Calculations on ZrTe4 (P21/m) with optB86b-vdW yield a density of 6.08 g/cm³ and an energy above competing phases of 27 meV/atom.
In experiments on ErAgTe2 (P-421m), the density is 7.6 g/cm³ (tetragonal, AgGdTe2 type, single crystal, X-ray). With r²SCAN+rVV10, we obtain for ErAgTe2 (P-421m) a density of 7.71 g/cm³ and an energy above competing phases of 0 meV/atom.
As measured, Sn2Nb (Fddd) has a density of 8.08 g/cm³. Calculations on Sn2Nb (P6222) with r²SCAN yield a density of 8.81 g/cm³, an energy above competing phases of 35 meV/atom, a cohesive energy of 4.36 eV/atom and a states at Fermi level of 0.67 per eV per atom.
Calculations on Bi8S3 (R-3m) with r²SCAN+D4 yield a density of 8.57 g/cm³, an energy above competing phases of 37 meV/atom and a states at Fermi level of 0.06 per eV per atom.
Calculations on CaZn7O8 (P3m1) with HSE06 yield a density of 5.19 g/cm³ and an energy above competing phases of 35 meV/atom.
Calculations on CuLuS2 (P63/mmc) with r²SCAN yield a density of 5.25 g/cm³, an energy above competing phases of 86 meV/atom and a cohesive energy of 5.00 eV/atom.
With r²SCAN, we obtain for GaNa3S3 (P21/c) a density of 2.49 g/cm³, an energy above competing phases of -2 meV/atom and a cohesive energy of 3.36 eV/atom.
Calculations on Ga9Rh2Sc3 (Immm) with r²SCAN yield a density of 7.02 g/cm³, an energy above competing phases of 20 meV/atom, a cohesive energy of 4.13 eV/atom and a states at Fermi level of 0.31 per eV per atom.
As measured, Cu2SO4 (Fddd) has a density of 3.605 g/cm³. With r²SCAN+rVV10, we obtain for Cu2SO4 (Fddd) a density of 4.36 g/cm³, an energy above competing phases of 86 meV/atom and a cohesive energy of 4.25 eV/atom.
Calculations on InAsS (P21/m) with HSEsol yield a density of 5.77 g/cm³ and an energy above competing phases of 63 meV/atom.
With r²SCAN+rVV10, we obtain for La3LiSe4 (Pm-3m) a density of 5.61 g/cm³, an energy above competing phases of 12 meV/atom, a cohesive energy of 5.27 eV/atom and a states at Fermi level of 0.28 per eV per atom.
With r²SCAN+U, we obtain for FeCaTeO6 (C2) a density of 4.66 g/cm³ and an energy above competing phases of 33 meV/atom.
Calculations on AlPd6Se2 (I4mm) with r²SCAN yield a density of 8.96 g/cm³, an energy above competing phases of 28 meV/atom, a cohesive energy of 4.14 eV/atom and a states at Fermi level of 0.45 per eV per atom.
Calculations on Cs3Te2Se2 (P-1) with r²SCAN+rVV10 yield a density of 4.54 g/cm³, an energy above competing phases of 104 meV/atom, a cohesive energy of 2.78 eV/atom and a states at Fermi level of 0.70 per eV per atom.
Calculations on Ga3AuY2 (P3m1) with PBEsol yield a density of 8.03 g/cm³, an energy above competing phases of 15 meV/atom and a states at Fermi level of 0.24 per eV per atom.
With r²SCAN+rVV10, we obtain for Bi2Sb2Te3Se3 (R3m) a density of 6.86 g/cm³, an energy above competing phases of 2 meV/atom and a cohesive energy of 2.92 eV/atom.